First-principles data

Formula; Space group; System; Functional; Remark; Result
C₆H₆BIO₂; P-1; -; r2SCAN; -; mean electron mass 1.78 m_e
Pb2MoWO8; I-4; -; PBEsol; -; mean electron mass 1.08 m_e
HfLiRbF₆; P312; -; PBEsol; -; "elastic constant C33 35.81 GPa; elastic constant C44 12.93 GPa; Poisson's ratio (Hill average) 0.304; longitudinal speed of sound in a polycrystal 3.172 km/s; transverse speed of sound in a polycrystal 1.683 km/s; elastic Debye temperature 218.1 K"
URbF₆; R-3; -; LDA+U; doubtful; "elastic constant C44 5.21 GPa; Poisson's ratio (Hill average) 0.294; longitudinal speed of sound in a polycrystal 2.607 km/s; transverse speed of sound in a polycrystal 1.408 km/s; elastic Debye temperature 187.9 K"
GeCSi₆; Cmm2; -; PET-MAD-S 1.6 (machine-learned potential); -; energy of formation 0.3 eV/atom
Nb7Mo; I4/mmm; -; HSE06; -; lowest optical phonon at the zone centre (negative if imaginary) 96.55 cm⁻¹
CsH; Pm-3m; +1% biaxial strain parallel to (111); WC; -; mean electron mass 0.39 m_e
PbTl₂HgBr₄; C2/m; -1.5% biaxial strain parallel to (100); rev-vdW-DF2; -; mean electron mass 0.32 m_e